Computed values

compound & case & functional & remark & result \\
\hline
MoBr3 adsorbed on Si-terminated hexagonal MoSi2(10-11) & - & rev-vdW-DF2 & this method missed its lab check; the surface itself rearranges; some starts fell apart, so it may be short-lived & adsorption energy (negative if bound) -4.08 eV; formation energy (against Mo(s), HBr(g) and H2(g)) -3.20 eV \\
(CH3)2NNH2(ads) on O-precovered Ru(0001) with an O areal density of 9.8 × 10^14 cm⁻² & periodic surface cell of 1.02 square nanometres & rev-vdW-DF2 & this method missed its lab check on clean surfaces & adsorption energy (negative if bound) -2.01 eV; change in adsorption energy from the clean surface (positive if weaker) -0.20 eV \\